First-principles data

Crystal & Symmetry & Case & Method & Result \\
\hline
LiPdH$_{2}$ & I4$_{1}$/amd, No. 141 & - & r2SCAN & density 5.85 g/cm3; energy above the convex hull of competing phases -47 meV per atom; cohesive energy (E$_{coh}$) 2.98 eV atom⁻¹; Fermi-level density of states 0.08 per eV per atom \\
BaSF & P4/nmm & - & r2SCAN & density 4.25 g/cm3; energy above the convex hull of competing phases 284 meV per atom; cohesive energy (E$_{coh}$) 4.60 eV atom⁻¹; Fermi-level density of states 0.21 per eV per atom \\
Sc$_{2}$BiS & R$\bar{3}$m, No. 166 & - & r2SCAN & density 6.26 g/cm3; energy above the convex hull of competing phases 94 meV per atom; cohesive energy (E$_{coh}$) 4.72 eV atom⁻¹; Fermi-level density of states 0.52 per eV per atom \\
Cs$_{3}$BiSe$_{3}$ & P2$_{1}$3, No. 198 & - & r2SCAN+rVV10 & density 4.79 g/cm3; energy above the convex hull of competing phases -57 meV per atom; cohesive energy (E$_{coh}$) 3.01 eV atom⁻¹ \\
Cu$_{4}$BeP$_{2}$ & Ibam, No. 72 & - & r2SCAN & density 6.41 g/cm3; energy above the convex hull of competing phases 149 meV per atom; cohesive energy (E$_{coh}$) 3.76 eV atom⁻¹; Fermi-level density of states 0.12 per eV per atom \\
HfGeSi & Cmcm, No. 63 & - & r2SCAN+rVV10 & density 9.18 g/cm3; energy above the convex hull of competing phases 35 meV per atom; cohesive energy (E$_{coh}$) 5.74 eV atom⁻¹; Fermi-level density of states 0.21 per eV per atom \\
AgCd$_{3}$ & P6$_{3}$/mmc, No. 194 & - & r2SCAN & density 9.32 g/cm3; energy above the convex hull of competing phases -5 meV per atom; cohesive energy (E$_{coh}$) 1.57 eV atom⁻¹; Fermi-level density of states 0.24 per eV per atom \\
InSn$_{3}$Sb & Imm2, No. 44 & - & r2SCAN+rVV10 & density 5.63 g/cm3; energy above the convex hull of competing phases 19 meV per atom; cohesive energy (E$_{coh}$) 3.19 eV atom⁻¹; Fermi-level density of states 0.00 per eV per atom \\
Cs3K3GaSb3 & P63/mmc & - & HSE06+D3 & density 4.18 g/cm3; energy above the convex hull of competing phases 47 meV per atom \\
BaBi$_{2}$OF$_{10}$ & P1, No. 1 & NM calculation & r2SCAN+rVV10 & density 6.10 g/cm3; cohesive energy (E$_{coh}$) 3.81 eV atom⁻¹ \\
V$_{2}$Co$_{3}$Sn$_{2}$ & R3m, No. 160 & - & r2SCAN & density 8.44 g/cm3; energy above the convex hull of competing phases 40 meV per atom; cohesive energy (E$_{coh}$) 4.34 eV atom⁻¹; Fermi-level density of states 0.39 per eV per atom \\
Cu$_{2}$Ag$_{2}$Sn & P2$_{1}$/m, No. 11 & - & r2SCAN+rVV10 & density 9.73 g/cm3; energy above the convex hull of competing phases 86 meV per atom; cohesive energy (E$_{coh}$) 3.53 eV atom⁻¹; Fermi-level density of states 0.26 per eV per atom \\